{"compound": "Zr3Zn2O", "space_group": "P4132", "method": "r²SCAN", "ρ [g/cm³]": 7.20, "ΔE vs. competing phases [meV/atom]": 57, "atomisation energy per atom [eV/atom]": 4.94, "electronic density of states at the Fermi level N(EF) [per eV per atom]": 0.69}
{"compound": "tetragonal B₂C₂Ca", "space_group": "I4/mcm", "method": "r²SCAN", "formation energy per atom [eV/atom]": -0.43}
{"compound": "tetragonal In₂S₃", "system": "start: r²SCAN, carriers: electrons", "method": "G0W0 from r2SCAN, with spin-orbit coupling where it matters, at 300 K", "electron DOS effective mass (G0W0) [m₀]": 0.18}
{"compound": "monoclinic Ba₈Bi₄O₁₇", "space_group": "Cm", "system": "(401̄) face", "method": "r²SCAN", "remark": "may be polar", "surface formation energy [J m-2]": 0.63}
{"compound": "rhombohedral P₂Sn₂Sr", "space_group": "R3̄m", "method": "r2SCAN+rVV10", "formation energy per atom [eV/atom]": -0.62}
{"compound": "orthorhombic SiTe", "space_group": "Cmc2₁", "method": "r2SCAN+rVV10", "exfoliation energy normalised by in-plane area [meV/Å^2]": 19.3, "exfoliation energy excluding the vdW contribution [meV/Å^2]": 5.36}
{"compound": "cubic IrPS", "space_group": "P2₁3", "method": "r2SCAN+rVV10", "magnetic moment per atom [μ_B/atom]": 0.00}
{"compound": "osbornite (NTi)", "system": "temperature: 1600", "method": "PET-MAD, by classical dynamics", "mean linear thermal expansion coefficient from 300 to 1600 K by molecular dynamics with a universal interatomic potential [ppm/°C]": 8.9}
{"compound": "monoclinic Bi₃S₆Sb", "space_group": "P2₁/m", "method": "HSE", "theoretical VBM–CBM gap [eV]": 2.06}
{"compound": "monoclinic ordered AuIn₀.₅Ga₀.₅", "space_group": "P2₁/m", "method": "r2SCAN+rVV10", "G [GPa]": 24, "Young modulus [GPa]": 66}
{"compound": "Ca3SbN", "space_group": "Pm-3m", "system": "(110) surface", "method": "r²SCAN", "remark": "may be polar", "surface formation energy [J m-2]": 1.69}
{"compound": "cuprite Cu₂O", "system": "substitutional S on the O site", "method": "the study of a defect (r2SCAN, against HSE06's band edges)", "E_f(defect) at EF = (EV + EC)/2 for the most favorable chemical potentials [eV]": 0.99}
{"compound": "monoclinic AlCa₄Cu₃", "space_group": "Cm", "method": "r²SCAN", "formation energy per atom [eV/atom]": -0.12}
{"compound": "orthorhombic AlFeHf", "space_group": "Amm2", "system": "(011) face", "method": "r²SCAN", "surface formation energy [J m-2]": 2.21}
{"compound": "monoclinic BaIn₉Mg₃", "space_group": "C2/m", "method": "r²SCAN", "mean formation energy of a set of vacancies [eV]": 0.13}
{"compound": "orthorhombic Na₂PdS₂", "space_group": "Cmc2₁", "system": "neutral S vacancy, S-rich", "method": "r²SCAN", "formation enthalpy [eV]": 2.54}